DFT results

We ran rev-vdW-DF2//r2SCAN+rVV10 on the reaction SiH4(g) → SiH3* + H* (dissociative adsorption) at the two atoms of one dimer (bare Ge and bare Ge) on otherwise Cl-covered Ge(001)-2×1 (2.56 nm² cell) (remark: r2SCAN+rVV10 missed its lab check on barriers) and found that its transition state energy with respect to the isolated reactants is 0.23 eV and its backward reaction barrier is 1.56 eV. When the NiAl film grown by thermal ALD from successive NiCl2, Al(CH3)2Cl and H2 exposures, in that order, on Al/Ni-terminated NiAl(110) (doses: 10 Pa for 2 s then 100 Pa for 10 s then 100 Pa for 10 s, with 5 s purges) is calculated with a mean-field microkinetic model on RPBE//rev-vdW-DF2 (worse than guessing on published processes) (remark: this model missed its lab check; growth from the precursor alone may be false; a dose's limit may be the assumed depth at some temperatures), the minimum temperature of the ALD window, scanned from 50 to 400 °C is 375 °C and the maximum ALD window temperature in a 50–400 °C scan is 400 °C. We ran rev-vdW-DF2 on SiCl4 adsorbed on the Si-terminated NiSi2(111) surface (remark: this method missed its lab check) and found that its E_ad (negative = bound) is -0.40 eV and its reaction energy to form it from the gases HCl, SiH4 and H2 is -3.56 eV. We ran PBEsol ΔSCF on r2SCAN+rVV10 geometries on a C atom (in C2H6N; bonded to 3 H and N; one of 2 alike) of the adsorbed product of the step SiMe3(NMe2) → SiMe3* + NMe2* on bare Cu(100) (coverage 0.99 per nm²) (remark: not checked against measurements; the product may have lower forms) and found that its C 1s BE shift from C attached to 3 H and one N in TMSDMA vapor, after addition of the adsorbate-free substrate's work function is -1.52 eV. When Ru(cyclo[CCHCHCHCHCH])(chd) adsorbed on Ru(0001) (chd: 1,3-cyclohexadiene) is calculated with rev-vdW-DF2 (remark: this method missed its lab check), the formation energy w.r.t. Ru(s) + CH4(g) + H2(g) is 10.14 eV. We ran PBE0-D3(BJ)//ωB97X-D3(BJ) on the dissociative attachment process e + CClBrI → Br + CClI⁻ in the gas phase (remark: not checked against measurements) and found that its thermodynamic threshold (T = 0 K) is 0.53 eV. We ran DD-PBE0 on HSE06 geometries on a Ta interstitial defect in beta-silicon nitride (charge 0, spin 1/2, about S6 symmetry, nucleus: Si with 4 N at 1.72 to 1.74 Å, 4.55 Å from the atom with the most spin, mean of 6 alike) and found that its net unpaired spin inside the atomic Voronoi polyhedron is 0.000 electrons. We ran PBEsol + Boltzmann transport with a constant mean free path on lanthanum tritelluride (Cmcm) (r2SCAN-optimized geometry with lattice parameters a < c < b) (remark: the same calculation in r2SCAN missed its lab check; without dispersion, so weakly bound layers or chains may lie too far apart; may not be converged; so anisotropic that a polycrystal's value can lie far from the mean; numerically unsure, as it hardly conducts in one direction) and found that its ordinary Hall effect (OHE) coefficient in a weak a-axis magnetic field at 295 K (negative for electrons) is -2.47 ×10⁻¹⁰ m³/C, its ordinary Hall effect (OHE) coefficient in a weak b-axis magnetic field at 295 K (negative for electrons) is 0.023 ×10⁻¹⁰ m³/C, its low-field ordinary Hall coefficient R_H at 295 K for B ∥ c is -5.44 ×10⁻¹⁰ m³/C and its ordinary R_H at 295 K (low-field limit, directional average, negative if electron-like) is -2.63 ×10⁻¹⁰ m³/C.